Formula  Symmetry  Method  Number of electrons in occupied 4d states per Ag atom  Centre of gravity of the occupied Ag 4d states with respect to the Fermi energy [eV]  Number of electrons in occupied 3p states per Al atom  Centre of gravity of the occupied Al 3p states with respect to the Fermi energy [eV]
AlAg5Mg4  P4/mmm  DFT-r2SCAN  9.9  -5.57  2.7  -3.88